Computed values

Calculations on Ge2 Si3 Sn1 in #156 (with +1% equibiaxial strain parallel to (0001) in the ordered crystal's frame) with DFT (PBEsol) yield a lattice constant a of 4.066 Å and a lattice constant c of 9.843 Å. With DFT (PBE), we obtain for the Cd_In defect (site 1 of 2) in As3 Ga1 In2 in #156 (site fraction 1/8) a lattice constant a of 4.256 Å, a lattice constant c of 10.53 Å, a mean distance from the doped site to its 4 nearest neighbours of 2.639 Å and a change in volume per atom of -0.386 %. With DFT (PBEsol), we obtain for Ge substituting for P (next to 3 Al and 1 In) in CuPt-ordered InAlP2 in R3m (1 in 14) a lattice constant a of 4.013 Å, a lattice constant c of 19.79 Å, a mean distance from the doped site to its 4 nearest neighbours of 2.495 Å and a change in volume per atom of 0.893 %. Calculations on the Sn_Al defect in 2H-silver aluminium oxide (site fraction 1/8) with DFT (PBEsol) yield a lattice constant a of 2.921 Å, a lattice constant c of 12.44 Å, a mean distance from the doped site to its 6 nearest neighbours of 2.053 Å and a change in volume per atom of 4.927 %. Calculations on Mo1 O1 S1 in #129 with PBE+D3(BJ) yield a lattice constant a of 3.220 Å, a lattice constant c of 7.792 Å, a density of 5.921 g/cm³, a mean distance to the nearest neighbour of 2.249 Å and a mean spacing of the layers of 7.792 Å. With DFT (PBEsol), we obtain for Ni1 Pt1 in #187 a lattice constant a of 2.685 Å, a lattice constant c of 4.183 Å, a density of 16.14 g/cm³, a mean distance to the nearest neighbour of 2.603 Å and a shortest distance between two atoms of 2.603 Å. With DFT (PBEsol), we obtain for Ni4 Ti1 W1 in #12 a lattice constant a of 8.453 Å, a lattice constant b of 2.700 Å, a lattice constant c of 6.865 Å, a density of 10.81 g/cm³, a mean distance to the nearest neighbour of 2.522 Å and a β of the conventional cell of 113.9 °. With DFT (PBEsol), we obtain for Mg1 O5 Zn4 in #8 a lattice constant a of 10.67 Å, a lattice constant b of 3.228 Å, a lattice constant c of 7.877 Å, a density of 5.154 g/cm³, a mean distance to the nearest neighbour of 1.966 Å and a β of the conventional cell of 119.7 °.